{"formula": "InScAlN₃", "sg": "C2/m, no. 12", "xc": "GGA-PBEsol", "Debye temperature (elastic) [K]": 703.0}